Computed values

ωB97X-D3(BJ) predicts that the gas-phase ligand-exchange reaction NbCl5 + In(CH3)3 → Nb(CH3)Cl4 + In(CH3)2Cl has a distance between the Nb and Cl atoms of the reacting bond in the first reactant of 2.30 Å, a Mayer bond order of the reacting Nb-Cl bond in the first reactant of 1.13, a Hirshfeld atomic charge on niobium in reactant 1 of 0.74 e, a R_In–C (reacting bond in reactant 2) of 2.15 Å, a Mayer bond index for the In-C bond that reacts in the second reactant of 1.03 and a q(In) (Hirshfeld, second reactant) of 0.60 e.

ωB97X-D3(BJ) gives the gas-phase conversion of Nb(OH)2Cl3 to Nb(OH)3Cl2 via protonolysis by H2O with release of HCl a distance between the Nb and Cl atoms of the reacting bond in the first reactant of 2.27 Å, a Mayer bond order of the reacting Nb-Cl bond in the first reactant of 1.07, a Hirshfeld atomic charge on niobium in reactant 1 of 0.85 e, a R_H–O (reacting bond in reactant 2) of 0.96 Å and a Mayer bond index for the H-O bond that reacts in the second reactant of 1.00.